DFT (r2SCAN) gives Ge in Fd-3m (in hydrostatic tension) a distance between the Ge-Ge neighbours that the load stretches most (at 10% mean linear strain) of 2.706 Å, a distance between the Ge-Ge neighbours that the load stretches most (at 12% mean linear strain) of 2.755 Å, a distance between the Ge-Ge neighbours that the load stretches most (at 14% mean linear strain) of 2.804 Å, a distance between the Ge-Ge neighbours that the load stretches most (at 16% mean linear strain) of 2.854 Å, a distance between the Ge-Ge neighbours that the load stretches most (at 18% mean linear strain) of 2.903 Å and a distance between the Ge-Ge neighbours that the load stretches most (at 20% mean linear strain) of 2.952 Å.